ωB97X-D3(BJ) gives gaseous PH(SiH3) (name: hydrido(silyl)phosphorus) a Hirshfeld charge of the phosphorus atom of -0.03 e, a Hirshfeld charge of the lone H atom attached to the central P atom of 0.00 e, a net charge on the silyl ligand from Hirshfeld analysis of 0.03 e, a P Hirshfeld spin population of 0.86, an unpaired spin population on the terminal H of the central P from Hirshfeld analysis of 0.03 and a Hirshfeld ρ_spin(SiH₃) of 0.11.

ωB97X-D3(BJ) gives gaseous POBr2 (name: dibromooxophosphorus) a Hirshfeld charge of the phosphorus atom of 0.34 e, a Hirshfeld charge of the oxygen atom of -0.32 e, a partial charge per Br atom (Hirshfeld) of -0.01 e, a P Hirshfeld spin population of 0.45, an O Hirshfeld spin population of 0.21 and a Hirshfeld spin population ρ_spin of each Br of 0.17.